Computed values

According to r²SCAN+rVV10, the (011) surface of Cs2AgTaTe4 [Fddd] has a surface formation energy of 0.20 J m-2.

According to r2SCAN meta-GGA, the (101) surface of Ag2CuPO4 [P1] has a surface formation energy of 0.51 J m-2.